Calculated properties

Crystal  Symmetry  System  Method  Remark  Result
hexagonal niobium nitride (NbN)  P-6m2  interstitial rhenium  RPBE on r²SCAN geometries  not checked against measurements  solution energy of Re relative to bulk Re 11.68 eV
a-InGaZnO (In:Ga:Zn = 2:3:1)  -  O atom (bonded to 2 In and 2 Ga at 1.89 to 2.42 Å), no defects, quench #5  HSE06 on r²SCAN geometries  such values missed their lab check; a learned potential made the glass  ¹⁷O quadrupole coupling C_Q (eQV_zz/h) -3.75 MHz
wurtzite gallium nitride  -  iron-vacancy pair (Fe_Ga–V_Ga), net magnetization 5 μB (q = -1), 6 μB (q = -2)  DD-r²SCAN  may be a broken-symmetry spin state; the spin is unsure; such values missed their lab check  full width at half maximum of the emission band at 0 K for electron capture at charge -1 0.40 eV; luminescence band width at 0 K for capture of a hole by the defect with charge -2 0.38 eV
cubic purple plague (AuAl2)  Fm-3m  niobium atom occupying a gold lattice site, element-rich limits at μi = μi(pure element) or where a vacancy formation energy reaches zero, other compounds neglected  PBEsol on r²SCAN geometries  not checked against measurements  solution energy of Nb under Au-rich conditions, relative to bulk Nb 3.94 eV; solution energy of Nb under Al-rich conditions, relative to bulk Nb 2.58 eV
AlMe2(OiPr) adsorbed on amorphous HfO2 with 6.7 F per nm²  -  non-dissociative adsorption, θ = 0.84 nm⁻²  r²SCAN+rVV10  one small patch, and a learned potential made the glass; the surface is metastable, as it has a lower form  Q_Bader(adsorbate), net 0.13 e; vacuum level shift ΔE_vac due to adsorption -0.29 eV
amorphous Ga2O3  -  O atom (bonded to 3 Ga; 2.58 Å from the defect) at an O vacancy (charge +2; the missing O was bonded to 3 Ga; nearest metals Ga at 1.6 Å, Ga at 2.1 Å, Ga at 2.2 Å, Ga at 3.1 Å and Ga at 3.3 Å)  HSE06 on r²SCAN geometries  such values missed their lab check; a learned potential made the glass; includes a lasting rearrangement of the glass  ¹⁷O quadrupole coupling C_Q (eQV_zz/h) 5.42 MHz
single Ag adatom on clean GaAs(110)  -  -  rev-vdW-DF2  the same calculation in r2SCAN+rVV10 missed its lab check on metal adatoms  adatom adsorption energy E_ads (gas-phase atom as zero, negative if bound) -1.616 eV
bare monoclinic-phase ZrO2 (-111) substrate  -  I atom (bonded to Hf, and to Zr of the surface; I-Hf 2.95 Å, I-surface Zr 3.06 Å) of intact adsorbed HfI4, adsorbed at an areal density of 0.75/nm²  HSE06 ΔSCF on r²SCAN+rVV10 geometries  its lab check passed, but had no case like this  EB(I 3d5/2) (adsorbate-free surface E_vac = 0, calibrated to one experimental line) 624.38 eV
amorphous In-Ga-Zn oxide (In:Ga:Zn = 1:3:2)  -  Zn atom (bonded to 4 O; to 5 O without the defect; 2.27 Å from the defect) at an O vacancy holding one H (charge +1; as H on metal; the missing O was bonded to 2 Ga and 2 Zn; nearest metals Zn at 1.7 Å, Ga at 1.9 Å, Ga at 2.3 Å, Zn at 2.4 Å and Ga at 3.4 Å)  DFT-r2SCAN  not checked against measurements; a learned potential made the glass; without the cell's charged background, about 0.2 eV higher per unit of positive charge; with the core hole its sign may differ  ΔEB(Zn 1s, initial state) with respect to the pristine-film Zn average 0.65 eV; Zn 1s binding energy shift in the initial-state approximation, relative to the same atom without the defect 0.34 eV
Zn_Al near the a-Al2O3/a-InGaZn4O7 interface  -  site in the amorphous Al2O3 film, 5.2 Å off interface 1, CN = 4 (O)  HISS  one site in one model; a metastable level in HSE06; involves a charge at which the stack's own anions bond to each other; the same calculation in HSE06 missed its lab check  Et − Ev (+1/0), a-InGaZn4O7 1.66 eV
gaseous ZrCpBr2  -  name: dibromo(cyclopentadienyl)zirconium  binary-encounter-Bethe (BEB) theory on G0W0 levels//ωB97X-D3(BJ)  not checked against measurements  total electron-impact ionization cross section at 8 eV 0.151 Å²; total electron-impact ionization cross section at 10 eV 0.532 Å²; total electron-impact ionization cross section at 12 eV 2.32 Å²; total electron-impact ionization cross section at 15 eV 6.11 Å²; total electron-impact ionization cross section at 20 eV 11.9 Å²; total electron-impact ionization cross section at 30 eV 19.4 Å²
a-InGaZnO (In:Ga:Zn = 2:1:1)  -  O atom (bonded to 2 In and 1 Ga; 3.42 Å from the defect) at an O vacancy (charge +2; the missing O was bonded to 2 In, 1 Ga and 1 Zn; nearest metals In at 2.1 Å, Ga at 2.4 Å, In at 2.7 Å, Zn at 2.7 Å and In at 3.5 Å)  DFT-r2SCAN  not checked against measurements; a learned potential made the glass; without the cell's charged background, about 0.2 eV higher per unit of positive charge; with the core hole its sign may differ  ΔEB(O 1s, initial state) with respect to the pristine-film O average 0.21 eV; O 1s binding energy shift in the initial-state approximation, relative to the same atom without the defect 0.48 eV
(101) surface of α-cristobalite SiO2 with 4.9 Q³ silanols/nm²  -  band of the symmetric O-C stretch of CH bonded to two O (one mode per cell) at the reacting site after the step O-Ru(C5H5)* + HCOOH → O-Ru(O2CH)* + CpH (earlier: RuCp2 binds at O-H and loses Cp as CpH), 1.6 nm² supercell  r²SCAN+rVV10  not checked against measurements; the product may have lower forms  surface-normal component of the infrared intensity per cell 14 km/mol
HBr-modified Ge(100) (0.8 HBr nm⁻² added to the bare p(2×2) buckled-dimer surface)  -  recoil ejection of GeBr from the surface, entire GeBr fragment knocked perpendicularly away from the surface, initially held by 3 Ge–Ge bonds with its Ge atom 2.23 Å lower than the highest atom, lateral cell area 1.28 nm², 0 K  r²SCAN+rVV10 on r²SCAN geometries  the same calculation in r2SCAN missed its lab check on differences between elements' cohesive energies  energy required to fully detach neutral GeBr without re-optimisation of either fragment 5.26 eV
a-InGaZnO (In:Ga:Zn = 3:1:1)  -  12 O atoms (those within 4 Å of the defect) at an O vacancy (charge +2; the missing O was bonded to 2 In and 1 Ga; nearest metals Ga at 2.1 Å, In at 2.2 Å, In at 2.3 Å, In at 3.1 Å and Zn at 3.4 Å)  DFT-r2SCAN  not checked against measurements; a learned potential made the glass; without the cell's charged background, about 0.2 eV higher per unit of positive charge  mean O 1s binding energy shift in the initial-state approximation, relative to the same atoms without the defect 0.08 eV
Mo grown on Mo(321) by thermal ALD from bis(ethylbenzene)molybdenum followed by O2 and then H2  -  doses: 10 Pa for 2 s then 100 Pa for 10 s then 100 Pa for 10 s, with 5 s purges, PhEt: ethylbenzene  a mean-field microkinetic model on rev-vdW-DF2 (worse than guessing on published processes)  this model missed its lab check; every site acts as a step edge in the model; the precursor already loosens a ligand as it lands; the model has no sink for the precursor's carbon, so any that stays limits growth; saturation is unsure, as dense layers rebuild the surface; no growth of Mo, with solid MoO2 favoured; that may be false, as this functional puts deposition too far uphill; the lack of growth may be false, as a ligand can't leave in the model  net growth per cycle (GPC) of Mo at 100 °C 0.00 atoms/nm²; net growth per cycle (GPC) of Mo at 200 °C 0.00 atoms/nm²; net growth per cycle (GPC) of Mo at 300 °C 0.00 atoms/nm²